{"compound": "Hf2MnZn", "space_group": "#123", "method": "r²SCAN", "net magnetic moment μ [μ_B/atom]": 0.5}